DFT results

With MACE-MPA-0 (machine-learned potential), we obtain for rhombohedral CaMgSn2O6 in No. 146 an energy of formation of -2.32 eV per atom.
With mBEEF, we obtain for monoclinic SrSnNb2O8 in No. 12 an energy of formation of -2.79 eV per atom.
Calculations on triclinic ordered SrSe1.5S1.5 in No. 1 with PET-MAD-S 1.6 (machine-learned potential) yield an energy of formation of -1.19 eV per atom.
With PET-MAD-S 1.6 (machine-learned potential), we obtain for hexagonal KCaAt3 in No. 194 an energy of formation of -1.64 eV per atom.